B2GP-PLYP-D3(BJ)//ωB97X-D3(BJ) gives the electron-induced heterolytic cleavage GeF2Br2 → GeFBr2⁺ + F⁻ in the gas phase (remark: not checked against measurements) a 0 K thermochemical limit for the reaction of 10.20 eV.
transition-state theory on r2SCAN+rVV10 predicts that the reaction H* + H* → H2(g) (recombinative desorption) at neighbouring atoms of two dimers in one row (Si-H and Si-H) on H-covered Si(001)-2×1, with one Ge atom in the nearest like top site that isn't bonded to the site (2.36 nm² cell) (remark: this method missed its lab check on barriers) has a common logarithm of the reaction rate constant over the barrier (s⁻¹) at T = 400 °C of -3.1, a common logarithm of the reaction rate constant over the barrier (s⁻¹) at T = 600 °C of 0.9, a common logarithm of the reaction rate constant over the barrier (s⁻¹) at T = 800 °C of 3.4 and a common logarithm of the reaction rate constant over the barrier (s⁻¹) at T = 1000 °C of 5.1.
transition-state theory on r2SCAN+rVV10 gives the reaction SiMe3(NMe2) → C5H14NSi* + H* (by C-H scission; SiMe3(NMe2) = (dimethylamino)trimethylsilane) on H-terminated Co(0001) with one H atom in every fcc hollow (0.84 nm² supercell, gas pressure 10 Pa) (remark: this method missed its lab check on sticking probabilities; another reaction may be faster; its electronic state is in doubt) a log10 of the reverse rate constant in s⁻¹ at 250 °C of 10.2.
ωB97M-V//ωB97X-D3(BJ) predicts that the electron-attachment-induced cleavage of vapor-phase TaOI into neutral TaO and the atomic iodine anion (remark: not checked against measurements; a ground state's spin is unsure) has a 0 K thermochemical limit for the reaction of -0.19 eV.
ωB97X-D3(BJ) predicts that the gas-phase abstraction Cu(iPr-amd) + CH3 → Cu(CH3CH(CH3)NC(CH3)NC(CH3)CH3) + CH4 (iPr-amd: N,N'-diisopropylacetamidinate) has a ΔrS(298 K, 1 bar) of -12.5 J/(mol K) and a change in zero-point energy on reaction of 6.2 kJ mol⁻¹.
LDA on PBEsol geometries predicts that a random distribution of silicon vacancies in Mo3Si (Pm-3n) (Si-site fraction 12%, overall site fraction 3.1/100) has a density of states at the Fermi level of 0.50 states/(eV atom).
r2SCAN predicts that a substitutional hafnium impurity at the silicon site (Hf_Si) in CoSi2 (Fm-3m) has a ΔV_rel, 192-site supercell of 12.0 Å3, a nearest defect atom–Co distance of 2.41 Å and a net atomic charge of the Hf defect atom from Bader analysis of 1.57 e.
ωB97M-V//ωB97X-D3(BJ) predicts that the gas-phase dissociation RhCp(chd) → Rh(chd) + Cp (chd: 1,3-cyclohexadiene) (remark: not checked against measurements) has a 0 K bond dissociation energy of 4.41 eV.